{"formula": "CdTa2O6", "sg": "P42/mnm", "xc": "SevenNet-l3i5 (machine-learned potential)", "lowest Γ-point phonon frequency excluding acoustic modes (imaginary reported as negative) [cm^-1]": 39.43}